According to DFT (r2SCAN), Cd2ZnSSe2 in Cmc2_1 has a formation energy of -0.80 eV per atom.